DFT results

We ran HSE06@PBE on cubic AlB$_3$N$_4$ (P$\bar{4}$3m) and found that its calculated energy gap is 4.99 eV.
We ran DFT (LDA) on orthorhombic NbRuCuAl (Pmmm) and found that its calculated energy gap is 0.00 eV.
When monoclinic HfTi$_2$NiSi$_4$ (Pm) (P = 10 GPa) is calculated with DFT-PBEsol, the calculated energy gap is 0.00 eV.
We ran DFT-PBE on monoclinic Sn$_4$PbGe$_3$ (Pm) and found that its calculated energy gap is 0.00 eV.
When tetragonal HfO$_2$ is calculated with PBE0@PBE, the calculated energy gap is 7.23 eV. When HfO2 (amorphous) is measured, the band gap is 5.7 eV (electron energy loss spectroscopy).
When trigonal NbSTe (P$\bar{3}$m1) is calculated with LAK, the calculated energy gap is 0.00 eV.
When orthorhombic GaBO$_2$S (Ima2) is calculated with DFT-PBE, the calculated energy gap is 1.16 eV.
When tetragonal TiRuO$_4$ (P$\bar{4}$2$_1$m) (under biaxial strain of -0.5% in the (100) plane) is calculated with DFT-PBEsol, the calculated energy gap is 0.00 eV.
When monoclinic CdSnO$_2$ (P2$_1$/m) (P = 12 GPa) is calculated with HSE06@PBE, the calculated energy gap is 0.53 eV.
We ran DFT-PBE on orthorhombic Al$_8$P$_7$As (Pmm2) (uniaxial strain ε = +1% along [010]) and found that its calculated energy gap is 1.47 eV.
We ran DFT (LDA) on orthorhombic Ru$_{11}$Ni (Pmm2) and found that its calculated energy gap is 0.00 eV.
When a sheet of Sn2SSe (on the lattice of Ge2SSe) is calculated with DFT (LDA), the calculated energy gap is 0.94 eV.